Simulation summary

Calculations on beta-quartz SiO$_{2}$ with DFT-PBE yield an energy relative to the P1 phase of -28.29 meV atom⁻¹.